DFT results

When 1L-MoTe₂/Zn(101̄0) is calculated with r2SCAN+rVV10, the vacuum level (VL) shift due to the added sheet is -0.026 eV.

We ran r2SCAN+rVV10 with HSE06 band edges on Pm-3m YAg(111) on P-3m1 Ba5Nb4O15(0001) (remark: this method failed a lab check: a barrier's change between two metals on one substrate) and found that its electron Schottky barrier is 0.50 eV and its hole Schottky barrier is 3.60 eV.